Au4Ga3Sb3 [#156] was studied in r2SCAN, where its elastic constant (C11) equals 106 GPa, its elastic constant (C12) equals 74.1 GPa, its elastic constant (C13) equals 73.3 GPa, its elastic constant (C33) equals 114 GPa, its elastic constant (C44) equals 6.7 GPa and its elastic constant (C14) equals -2.9 GPa.
Within r2SCAN, CuZn2WO6 [P1] is found to have an electron density of states mass of 9.8 m_e, an effective density of conduction states at 300 K of 7.7e+20 per cm³, a distance to the next conduction band of its spin of 1.06 eV, a hole mass of 4.9 m_e, a hole density of states mass of 7.6 m_e and an effective density of valence states at 300 K of 5.3e+20 per cm³.
LaCo13 [Fm-3c] was studied in r2SCAN, where its states at the Fermi level per eV per atom of its element (La 5d) equals 0.29, its states at the Fermi level per eV per atom of its element (La 4f) equals 0.084 and its states at the Fermi level per eV per atom of its element (Co 3d) equals 0.83.
Within r2SCAN, NiUS3 [#62] is found to have an energy of formation of -1.3 eV/atom.
BiMg2VO6 [#63] was studied in r2SCAN, where its distance to the next valence band equals 0.03 eV.
Sc3Pd2PtIn3 [#189] was studied in r2SCAN, where its interband ε2 (3 eV) equals 13 and its interband ε2 (5 eV) equals 8.8.
Within r²SCAN+rVV10, C2H3CuN4S [#14] is found to have a bulk modulus of 27 GPa.
Within r2SCAN, Mg7Zn2 [#164] is found to have a states at the Fermi level of 0.37 per eV per atom.
LaAsS3 [#11] was studied in r2SCAN, where its energy above hull equals 7 meV/atom, its cohesive energy equals 4.50 eV/atom and its density equals 4.47 g/cm³.
TbNi2P2 [#139] was studied in r2SCAN, where its colour CIELAB (L*) equals 72, its colour CIELAB (a*) equals 2, its colour CIELAB (b*) equals 1 and its colour CIELAB (C*) equals 2.
Within r²SCAN+U, LiLa4CoO8 [Cmmm] is found to have a volume of 13 Å³/atom.
Within r²SCAN+rVV10, RbCuCl4 [C2/c] is found to have a nearest neighbours (Cu–Cl) of 2.16 Å and a nearest neighbours (Rb–Cl) of 3.33 Å.